r2SCAN run on PdBa2O3 [Immm] finished: percent change of axes for 1 percent of volume (a) = 0.47, percent change of axes for 1 percent of volume (b) = 0.24, percent change of axes for 1 percent of volume (c) = 0.28
r²SCAN+rVV10 run on Rb4CaBr6 [R-3c] finished: percent change of axes for 1 percent of volume (a) = 0.37, percent change of axes for 1 percent of volume (c) = 0.27
r²SCAN+U run on NiBaO2 [Cmcm] finished: percent change of axes for 1 percent of volume (a) = 0.37, percent change of axes for 1 percent of volume (b) = 0.22, percent change of axes for 1 percent of volume (c) = 0.41
r2SCAN run on BaPt2S3 [P41212] finished: percent change of axes for 1 percent of volume (a) = 0.40, percent change of axes for 1 percent of volume (c) = 0.20
r2SCAN run on Ga3Ti2 [P4/m] finished: percent change of axes for 1 percent of volume (a) = 0.34, percent change of axes for 1 percent of volume (c) = 0.32
r2SCAN run on Pt2Si3 [P63/mmc] finished: percent change of axes for 1 percent of volume (a) = 0.36, percent change of axes for 1 percent of volume (c) = 0.27
r²SCAN+U run on sarcopside-type Ni3P2O8 finished: percent change of axes for 1 percent of volume (a) = 0.41, percent change of axes for 1 percent of volume (b) = 0.25, percent change of axes for 1 percent of volume (c) = 0.34
r2SCAN run on Mn6HfGe6 [P6/mmm] finished: percent change of axes for 1 percent of volume (a) = 0.35, percent change of axes for 1 percent of volume (c) = 0.30
r²SCAN+U run on Co2O5P [I41/amd] finished: percent change of axes for 1 percent of volume (a) = 0.22, percent change of axes for 1 percent of volume (c) = 0.57
r2SCAN run on Ag2IrF6 [C2/m] (remark: In frozen waves, with the same functional and other k-points, the mode nearest to the one at 582i cm⁻¹ lies at 556i, so that frequency is doubtful) finished: percent change of axes for 1 percent of volume (a) = -0.06, percent change of axes for 1 percent of volume (b) = 0.22, percent change of axes for 1 percent of volume (c) = 0.82
r2SCAN run on CuSO4 [Pnma] finished: percent change of axes for 1 percent of volume (a) = 0.05, percent change of axes for 1 percent of volume (b) = 0.43, percent change of axes for 1 percent of volume (c) = 0.52
r2SCAN run on SnCaBa [Pnma] finished: percent change of axes for 1 percent of volume (a) = 0.34, percent change of axes for 1 percent of volume (b) = 0.27, percent change of axes for 1 percent of volume (c) = 0.38
r2SCAN run on AuScGe [P63mc] finished: percent change of axes for 1 percent of volume (a) = 0.26, percent change of axes for 1 percent of volume (c) = 0.49
r2SCAN run on YGe3 [Cmcm] finished: percent change of axes for 1 percent of volume (a) = 0.37, percent change of axes for 1 percent of volume (b) = 0.34, percent change of axes for 1 percent of volume (c) = 0.29
r2SCAN run on Ga6Fe6Sc [Immm] finished: percent change of axes for 1 percent of volume (a) = 0.33, percent change of axes for 1 percent of volume (b) = 0.35, percent change of axes for 1 percent of volume (c) = 0.32
r2SCAN run on SnBa2 [Pnma] finished: percent change of axes for 1 percent of volume (a) = 0.55, percent change of axes for 1 percent of volume (b) = 0.23, percent change of axes for 1 percent of volume (c) = 0.22
r2SCAN run on wurtzite GeSi finished: percent change of axes for 1 percent of volume (a) = 0.34, percent change of axes for 1 percent of volume (c) = 0.32
r²SCAN+U run on NiTiO3 [R3c] finished: percent change of axes for 1 percent of volume (a) = 0.30, percent change of axes for 1 percent of volume (c) = 0.40
r2SCAN run on TiCrAgS4 [I212121] finished: percent change of axes for 1 percent of volume (a) = 0.34, percent change of axes for 1 percent of volume (b) = 0.30, percent change of axes for 1 percent of volume (c) = 0.36
r2SCAN run on Zr2Ir [I4/mcm] finished: percent change of axes for 1 percent of volume (a) = 0.28, percent change of axes for 1 percent of volume (c) = 0.44
r2SCAN run on AlCuOSe [P4/nmm] finished: percent change of axes for 1 percent of volume (a) = 0.29, percent change of axes for 1 percent of volume (c) = 0.42
r2SCAN run on HfGd2O5 [Pnma] finished: percent change of axes for 1 percent of volume (a) = 0.39, percent change of axes for 1 percent of volume (b) = 0.27, percent change of axes for 1 percent of volume (c) = 0.34
r2SCAN run on CoPd2 [Immm] finished: percent change of axes for 1 percent of volume (a) = 0.32, percent change of axes for 1 percent of volume (b) = 0.30, percent change of axes for 1 percent of volume (c) = 0.37
r2SCAN run on rhombohedral B13C2 finished: percent change of axes for 1 percent of volume (a) = 0.31, percent change of axes for 1 percent of volume (c) = 0.39